1. Li2PtSi (P6_3/mmc): r2SCAN mean absorption of a small sphere in water from 700 to 1350 nm 12.4 μm² per μm³, mean absorption of a small sphere in water from 400 to 700 nm 22.3 μm² per μm³
2. Pd3Si (I4/mcm), wavelength: 633, thickness: 10: PBEsol mean absorption of a small sphere in water from 700 to 1350 nm 3.6 μm² per μm³, mean ε2 of the transitions between bands from 800 to 2500 nm 43.7
3. Zr2NbAu (P4_2/mmc), wavelength: 633, thickness: 10: r2SCAN mean absorption of a small sphere in water from 700 to 1350 nm 2.6 μm² per μm³, mean ε2 of the transitions between bands from 800 to 2500 nm 64.2
4. HfZrNi (Fmmm): r2SCAN mean absorption of a small sphere in water from 700 to 1350 nm 3.6 μm² per μm³, mean absorption of a small sphere in water from 400 to 700 nm 16.1 μm² per μm³
5. PtGaAl (P4/nmm): r2SCAN mean absorption of a small sphere in water from 700 to 1350 nm 1.6 μm² per μm³, mean absorption of a small sphere in water from 400 to 700 nm 35.4 μm² per μm³
6. CaCuGa (Pnma): r2SCAN+rVV10 mean absorption of a small sphere in water from 700 to 1350 nm 6.0 μm² per μm³, mean absorption of a small sphere in water from 400 to 700 nm 21.4 μm² per μm³
7. PdPt2Ga6 (P-3m1), wavelength: 633, thickness: 10: PBEsol mean absorption of a small sphere in water from 700 to 1350 nm 2.0 μm² per μm³, mean ε2 of the transitions between bands from 800 to 2500 nm 21.8
8. CaPd2Ge2 (I4/mmm): r2SCAN mean absorption of a small sphere in water from 700 to 1350 nm 6.9 μm² per μm³, mean absorption of a small sphere in water from 400 to 700 nm 28.5 μm² per μm³
9. nisbite (nickel diantimonide): r2SCAN mean absorption of a small sphere in water from 700 to 1350 nm 3.8 μm² per μm³, mean absorption of a small sphere in water from 400 to 700 nm 9.7 μm² per μm³
10. LuNiSn4 (Cmcm): r2SCAN mean absorption of a small sphere in water from 700 to 1350 nm 3.8 μm² per μm³, mean absorption of a small sphere in water from 400 to 700 nm 12.8 μm² per μm³
11. Mg2PdSi (F-43m): r2SCAN mean absorption of a small sphere in water from 700 to 1350 nm 3.9 μm² per μm³, mean absorption of a small sphere in water from 400 to 700 nm 9.5 μm² per μm³
12. NbRhSi (Pnma): r2SCAN mean absorption of a small sphere in water from 700 to 1350 nm 3.1 μm² per μm³, mean absorption of a small sphere in water from 400 to 700 nm 11.5 μm² per μm³
13. palladium diantimonide (Fm-3m), wavelength: 633, thickness: 10: PBEsol mean absorption of a small sphere in water from 700 to 1350 nm 3.8 μm² per μm³, mean ε2 of the transitions between bands from 800 to 2500 nm 60.0
14. YReC (P4_2/mmc): r2SCAN+rVV10 mean absorption of a small sphere in water from 700 to 1350 nm 4.0 μm² per μm³, mean absorption of a small sphere in water from 400 to 700 nm 21.0 μm² per μm³
15. Au4Sn5 (I4/m), wavelength: 633, thickness: 10: PBEsol mean absorption of a small sphere in water from 700 to 1350 nm 2.9 μm² per μm³, mean ε2 of the transitions between bands from 800 to 2500 nm 62.9
16. Li2PtGa (F-43m): r2SCAN mean absorption of a small sphere in water from 700 to 1350 nm 2.2 μm² per μm³, mean absorption of a small sphere in water from 400 to 700 nm 34.0 μm² per μm³
17. Sn3Sb2Te3 (Pm-3m): r2SCAN mean absorption of a small sphere in water from 700 to 1350 nm 2.7 μm² per μm³, mean absorption of a small sphere in water from 400 to 700 nm 8.4 μm² per μm³
18. Zr4PdZn (Cmmm), wavelength: 633, thickness: 10: PBE mean absorption of a small sphere in water from 700 to 1350 nm 4.0 μm² per μm³, mean ε2 of the transitions between bands from 800 to 2500 nm 46.4
19. Li2NiSn (F-43m): r2SCAN mean absorption of a small sphere in water from 700 to 1350 nm 5.9 μm² per μm³, mean absorption of a small sphere in water from 400 to 700 nm 34.6 μm² per μm³
20. Y4NiZn3 (Im-3m): r2SCAN mean absorption of a small sphere in water from 700 to 1350 nm 8.9 μm² per μm³, mean absorption of a small sphere in water from 400 to 700 nm 18.3 μm² per μm³
21. AuZn4Ga4 (I4/mmm): r2SCAN mean absorption of a small sphere in water from 700 to 1350 nm 0.9 μm² per μm³, mean absorption of a small sphere in water from 400 to 700 nm 4.1 μm² per μm³
22. Pt2Ga3 (P-3m1): r2SCAN mean absorption of a small sphere in water from 700 to 1350 nm 7.1 μm² per μm³, mean absorption of a small sphere in water from 400 to 700 nm 13.5 μm² per μm³
23. Nb2In7C (R-3m): r2SCAN mean absorption of a small sphere in water from 700 to 1350 nm 2.2 μm² per μm³, mean absorption of a small sphere in water from 400 to 700 nm 10.4 μm² per μm³
24. LuRh2 Laves phase: r2SCAN+rVV10 mean absorption of a small sphere in water from 700 to 1350 nm 3.0 μm² per μm³, mean absorption of a small sphere in water from 400 to 700 nm 13.0 μm² per μm³
25. Zr5Ag4 (I4/mmm): r2SCAN mean absorption of a small sphere in water from 700 to 1350 nm 5.2 μm² per μm³, mean absorption of a small sphere in water from 400 to 700 nm 13.2 μm² per μm³
26. LuMgPd2 (P4/mmm): r2SCAN mean absorption of a small sphere in water from 700 to 1350 nm 5.1 μm² per μm³, mean absorption of a small sphere in water from 400 to 700 nm 31.5 μm² per μm³
27. titanium monosulfide (P6_3/mmc): r2SCAN mean absorption of a small sphere in water from 700 to 1350 nm 5.4 μm² per μm³, mean absorption of a small sphere in water from 400 to 700 nm 20.4 μm² per μm³
28. CuSb2 (Pa-3): r2SCAN mean absorption of a small sphere in water from 700 to 1350 nm 2.4 μm² per μm³, mean absorption of a small sphere in water from 400 to 700 nm 9.4 μm² per μm³
29. AgSn5Sb3P (R3m): r2SCAN mean absorption of a small sphere in water from 700 to 1350 nm 2.1 μm² per μm³, mean absorption of a small sphere in water from 400 to 700 nm 6.6 μm² per μm³
30. PdNb2Te6 (C2/m): r2SCAN+rVV10 mean absorption of a small sphere in water from 700 to 1350 nm 3.7 μm² per μm³, mean absorption of a small sphere in water from 400 to 700 nm 11.8 μm² per μm³
31. LuNiGa4 (Cmcm): r2SCAN mean absorption of a small sphere in water from 700 to 1350 nm 3.9 μm² per μm³, mean absorption of a small sphere in water from 400 to 700 nm 11.3 μm² per μm³
32. ScZr2S4 (P2/m): r2SCAN mean absorption of a small sphere in water from 700 to 1350 nm 11.0 μm² per μm³, mean absorption of a small sphere in water from 400 to 700 nm 28.9 μm² per μm³